crystal; method; work per unit area to separate the interface into two free surfaces [J/m²]; closest atomic contact across the interface [Å]; dipole potential step across the interface [eV]
Cu2HgGeS4(110) grown on magnesium oxide (100); r2SCAN+rVV10; 0.36; 1.96; 0.96